At the r2SCAN level, the (211) surface of Sm3S4 [I-43d] shows a surface energy σ of 0.70 J m-2.

According to r2SCAN+rVV10, the SnGeS₃(1 1 0) surface [P2₁/c, monoclinic] has a surface energy σ of 0.23 J m-2.

At the r2SCAN level, the AlInMnCrTi₄(02-21) surface [R3m, rhombohedral] shows a surface energy σ of 2.04 J m-2.

According to r2SCAN, the (1 1 0) surface of LiBH₄ (lithium borohydride) [P4₂/n, tetragonal] (remark: perhaps lowered by a distortion) has a surface energy σ of 0.09 J m-2.

According to r2SCAN, the Sn₃InScCs₂(2 0 1) surface [Pnma, orthorhombic] has a surface energy σ of 0.12 J m-2.

At the r2SCAN+rVV10 level, the CuAgI₂(1 1 2) surface [I-42d, tetragonal] shows a surface energy σ of 0.24 J m-2.

According to r2SCAN, the (001) surface of BaCu2O2 [I41/amd] has a surface energy σ of 0.77 J m-2.

At the r2SCAN+rVV10 level, the C₂SO₄F₄(1 1 -1) surface [P2₁/c, monoclinic] shows a surface energy σ of 0.12 J m-2.

At the r2SCAN level, the VZrNd₂O₆(1 0 1) surface [P2₁/c, monoclinic] shows a surface energy σ of 1.55 J m-2.

At the r2SCAN level, the Al₂Os₄WTa(1 0 2) surface [P4/mmm, tetragonal] shows a surface energy σ of 3.01 J m-2.

According to r2SCAN, the LaLiGe(10-13) surface [P6₃mc, hexagonal] has a surface energy σ of 0.98 J m-2.

At the r2SCAN level, the (10-11) surface of Sc2Ni3Si [P63/mmc] (no spin) shows a surface energy σ of 2.02 J m-2.